DFT results

According to DD-PBE0 on HSE06 geometries, the F_O–H_i complex in monoclinic zirconia [P2_1/c, #14] (charge +1, spin 1/2, on the O site with 3 Zr at a mean 2.09 Å, about C1 symmetry, nucleus: Zr with 6 O at 2.11 to 2.21 Å and 1 F at 2.23 Å, with the most spin) (remark: hardly checked against measurements for such a metal; this charge is never the stable one; much of the isotropic part may be the PAW potential's error; the isotropic part is numerically unsure by about 3 MHz; the orbital term is left out, and may be large; the isotropic part lacks core polarization) has an isotropic hyperfine parameter a for zirconium-91 of 73.5 MHz. According to DD-PBE0 on HSE06 geometries, N_O in HZO (HfZrO4) [Pc, #7] (polar orthorhombic phase, Hf and Zr in alternate (001) planes, charge +2, spin 1/2, on the O site with 2 Hf and 1 Zr at a mean 2.11 Å, about C1 symmetry, nucleus: Zr with 6 O at 2.05 to 2.23 Å and 1 N at 2.22 Å, 2.22 Å from the atom with the most spin) (remark: the isotropic part is numerically unsure by about 3 MHz; the isotropic part lacks core polarization) has an isotropic hyperfine parameter a for zirconium-91 of 6.13 MHz.